Calculated properties

Compound & System & Theory & Remark & Mean F-Nb ICOHP (added F bonded to 3 Nb) [eV] & Mean F-Nb bond order ICOBI (added F bonded to 3 Nb) \\
\hline
F-adsorbed Nb(110) (θ = 13.0 F/nm², initially adsorbate-free surface) & 0.92 nm² supercell & r2SCAN+rVV10 & from a provisional projection & -2.17 & 0.23 \\